formula & case & functional & remark & ΔE$_{B}$(Zn 2p) with respect to the pristine-film Zn average [eV] \\
\hline
amorphous InGaZnO$_{4}$ (a-InGaZnO$_{4}$) & Zn atom (with a share of the trapped electrons; neighbours O at 1.89 and 2.01 Å; nearest metal Ga at 2.48 Å; 1.63 Å from the defect) at an O vacancy (charge 0; the missing O was bonded to 1 Ga and 2 Zn; nearest metals Zn at 1.6 Å, Ga at 1.7 Å, Zn at 1.8 Å, Zn at 2.7 Å and Zn at 3.3 Å) & r2SCAN ΔSCF & not checked against measurements; a learned potential made the glass & 0.66 \\